DFT results

compound	system	method	result
H-substituted Al3Ti(110) (Al-terminated, one Al → H, site depth 5.4 Å)	H sits at the side of the vacancy, whose formation is included	rev-vdW-DF2	height of H above the clean surface's top atoms -5.47 Å; displacement of H from the lattice site 1.39 Å; distance from H to the nearest Ti 1.97 Å; distance from H to the nearest Al 1.98 Å; Bader charge of H -0.70 e; largest displacement of a host atom 0.13 Å
substitutional H on the Si site 4.5 Å below the Mo/Si-terminated (110) surface of tetragonal MoSi2	H sits at the side of the vacancy, whose formation is included	rev-vdW-DF2	height of H above the clean surface's top atoms -4.60 Å; displacement of H from the lattice site 0.90 Å; distance from H to the nearest Mo 1.77 Å; distance from H to the nearest Si 2.21 Å; Bader charge of H -0.27 e; largest displacement of a host atom 0.16 Å
subsurface interstitial H under the Al-terminated γ-TiAl(110) surface	indices of the four-atom cell, 1.5 H atoms/nm², most stable site 2.15 to 5 Å deep	rev-vdW-DF2	height of H above the clean surface's top atoms -5.54 Å; distance from H to the nearest Ti 1.98 Å; distance from H to the nearest Al 2.08 Å; Bader charge of H -0.91 e
H in a subsurface interstitial site below the Si-terminated (011) face of RhSi in the MnP structure	axes b < a < c, the most weakly bound atom of an adsorbed layer of 10.1 H atoms/nm² (8 per cell), with the others left on the surface, most stable site 2.15 to 4.3 Å deep	rev-vdW-DF2	height of H above the clean surface's top atoms -4.28 Å; distance from H to the nearest Rh 1.81 Å; distance from H to the nearest Si 2.20 Å; distance from H to the nearest other H of the layer 6.38 Å; Bader charge of H -0.09 e